PBEsol+D3(BJ) predicts that NaTeAsO5 (space group P-1, triclinic) (remark: doubtful) has a direction-averaged hole mass mh (harmonic mean) of 1.871 mₑ.
r2SCAN meta-GGA predicts that Be3ZnTe2S2 (space group Cmm2, orthorhombic) has a direction-averaged hole mass mh (harmonic mean) of 0.339 mₑ, a Hill shear modulus of 44.73 GPa, an E_VRH of 111.0 GPa, a highest Gamma-point phonon wavenumber of the calculated cell of 570.2 cm⁻¹, an alloy formation enthalpy from the P-43m parent compounds Be3ZnTe4 and Be3ZnS4 of 94.78 meV per atom and a Voigt-Reuss-Hill Poisson ratio ν_VRH of 0.240.
rSCAN gives InAl3P2SbAs (space group Cm, monoclinic) a direction-averaged hole mass mh (harmonic mean) of 0.253 mₑ.
MS0 predicts that PtSnS (space group Pca2_1, orthorhombic) (remark: doubtful) has a direction-averaged hole mass mh (harmonic mean) of 0.378 mₑ.
DFT-LDA gives wolframite-type MgMoO4 (space group P2/c) a direction-averaged hole mass mh (harmonic mean) of 2.790 mₑ.
DFT-LDA gives Sn3S5Se (space group Cm, monoclinic) a direction-averaged hole mass mh (harmonic mean) of 0.596 mₑ.
r²SCAN+rVV10 gives Sr2AlBiO6 (space group I4/m, tetragonal) (remark: doubtful) a direction-averaged hole mass mh (harmonic mean) of 1.275 mₑ.
SCAN predicts that Al5PSbAs3 (space group Cm, monoclinic) has a direction-averaged hole mass mh (harmonic mean) of 0.333 mₑ.
PBEsol+D3(BJ) gives an ultrathin sheet of InGaS2 (space group P6_3mc, hexagonal) (1-layer) a direction-averaged hole mass mh (harmonic mean) of 3.282 mₑ.
DFT (PBEsol) predicts that LiAl4InS4Se4 (space group P-42m, tetragonal) (remark: doubtful) has a direction-averaged hole mass mh (harmonic mean) of 1.147 mₑ.
r2SCAN meta-GGA predicts that Lu3ScC2F4 (space group Cm, monoclinic) (remark: doubtful) has a direction-averaged hole mass mh (harmonic mean) of 1.014 mₑ.
r²SCAN+D3(BJ) gives an ultrathin sheet of N2SI2 (space group P2_1/c, monoclinic) (1-layer) a direction-averaged hole mass mh (harmonic mean) of 0.799 mₑ.